Calculated properties

| Compound | Space group | Functional | Result |
|---|---|---|---|
| TiNiCuGa | F-43m | DFT-r2SCAN | plasma frequency 3.22 eV; rms Fermi velocity ⟨v_F²⟩^(1/2) 3.52 ×10⁵ m/s; ρλ 17.0 ×10⁻¹⁶ Ω m² |
| La2MgNi3Sn4 | P-4m2 | DFT-r2SCAN | plasma frequency 4.08 eV; rms Fermi velocity ⟨v_F²⟩^(1/2) 5.46 ×10⁵ m/s; ρλ 16.6 ×10⁻¹⁶ Ω m²; ωp,min 3.11 eV; maximum plasma frequency 4.49 eV; product of resistivity and electron mean free path along the most favourable axis 13.7 ×10⁻¹⁶ Ω m² |
| Fe4CoNi7 | P-1 | DFT-r2SCAN | plasma frequency 5.99 eV; rms Fermi velocity ⟨v_F²⟩^(1/2) 5.05 ×10⁵ m/s; ρλ 10.4 ×10⁻¹⁶ Ω m²; ωp,min 5.91 eV; maximum plasma frequency 6.09 eV; product of resistivity and electron mean free path along the most favourable axis 9.78 ×10⁻¹⁶ Ω m² |
| Y8PtP3Se4 | R-3m | DFT-r2SCAN | plasma frequency 1.94 eV; rms Fermi velocity ⟨v_F²⟩^(1/2) 2.43 ×10⁵ m/s; ρλ 35.8 ×10⁻¹⁶ Ω m²; ωp,min 1.91 eV; maximum plasma frequency 2.01 eV; product of resistivity and electron mean free path along the most favourable axis 35.4 ×10⁻¹⁶ Ω m² |
| YO | R-3m | DFT-r2SCAN | plasma frequency 2.07 eV; rms Fermi velocity ⟨v_F²⟩^(1/2) 4.16 ×10⁵ m/s; ρλ 51.5 ×10⁻¹⁶ Ω m²; ωp,min 0.73 eV; maximum plasma frequency 2.48 eV; product of resistivity and electron mean free path along the most favourable axis 36.4 ×10⁻¹⁶ Ω m² |
| Ca4Rh | Cmce | r²SCAN+rVV10 | plasma frequency 3.15 eV; rms Fermi velocity ⟨v_F²⟩^(1/2) 4.70 ×10⁵ m/s; ρλ 24.2 ×10⁻¹⁶ Ω m²; ωp,min 3.03 eV; maximum plasma frequency 3.24 eV; product of resistivity and electron mean free path along the most favourable axis 23.2 ×10⁻¹⁶ Ω m² |
| Ba3LaO4 | C2/m | DFT-r2SCAN | plasma frequency 3.52 eV; rms Fermi velocity ⟨v_F²⟩^(1/2) 6.46 ×10⁵ m/s; ρλ 25.9 ×10⁻¹⁶ Ω m²; ωp,min 3.36 eV; maximum plasma frequency 3.66 eV; product of resistivity and electron mean free path along the most favourable axis 23.6 ×10⁻¹⁶ Ω m² |
| Y3ZnAl2 | P-3m1 | DFT-r2SCAN | plasma frequency 3.15 eV; rms Fermi velocity ⟨v_F²⟩^(1/2) 4.27 ×10⁵ m/s; ρλ 23.6 ×10⁻¹⁶ Ω m²; ωp,min 3.06 eV; maximum plasma frequency 3.33 eV; product of resistivity and electron mean free path along the most favourable axis 23.2 ×10⁻¹⁶ Ω m² |
| monoclinic NbTe2 | C2/m | r²SCAN+rVV10 | plasma frequency 2.08 eV; rms Fermi velocity ⟨v_F²⟩^(1/2) 3.54 ×10⁵ m/s; ρλ 42.9 ×10⁻¹⁶ Ω m²; ωp,min 1.20 eV; maximum plasma frequency 3.02 eV; product of resistivity and electron mean free path along the most favourable axis 21.9 ×10⁻¹⁶ Ω m² |
| La2BC2 | I4/mmm | DFT-r2SCAN | plasma frequency 4.21 eV; rms Fermi velocity ⟨v_F²⟩^(1/2) 6.48 ×10⁵ m/s; ρλ 18.7 ×10⁻¹⁶ Ω m²; ωp,min 3.59 eV; maximum plasma frequency 5.24 eV; product of resistivity and electron mean free path along the most favourable axis 12.0 ×10⁻¹⁶ Ω m² |
| Sc4Mg3Co | P4/mmm | DFT-r2SCAN | plasma frequency 3.51 eV; rms Fermi velocity ⟨v_F²⟩^(1/2) 4.31 ×10⁵ m/s; ρλ 18.3 ×10⁻¹⁶ Ω m²; ωp,min 1.99 eV; maximum plasma frequency 4.06 eV; product of resistivity and electron mean free path along the most favourable axis 14.3 ×10⁻¹⁶ Ω m² |
| CrNb2Te6 | C2/m | r²SCAN+rVV10 | plasma frequency 2.06 eV; rms Fermi velocity ⟨v_F²⟩^(1/2) 3.16 ×10⁵ m/s; ρλ 40.7 ×10⁻¹⁶ Ω m²; ωp,min 1.30 eV; maximum plasma frequency 2.52 eV; product of resistivity and electron mean free path along the most favourable axis 27.7 ×10⁻¹⁶ Ω m² |